{"compound": "monoclinic Ag4Al5", "space_group": "C2/m", "method": "DFT-PBEsol", "density of states within about 0.4 eV of the Fermi level [states/eV per atom]": 0.313}
{"compound": "rhombohedral Sc8AlIn3Se4", "space_group": "R-3m", "method": "DFT-r2SCAN", "density of states within about 0.4 eV of the Fermi level [states/eV per atom]": 0.454}
{"compound": "tetragonal Ti4CuAl", "space_group": "P4/mmm", "system": "neutral point defect Ti(Cu), calculated in a cell of 24 atoms", "method": "vdW-DF", "density of states within about 0.4 eV of the Fermi level [states/eV per atom]": 1.072}
{"compound": "tetragonal Y2Rh3GaGe4", "space_group": "P-4m2", "system": "neutral point defect V(Rh) (4-fold site), calculated in a cell of 30 atoms", "method": "DFT-HSE06", "density of states within about 0.4 eV of the Fermi level [states/eV per atom]": 0.351}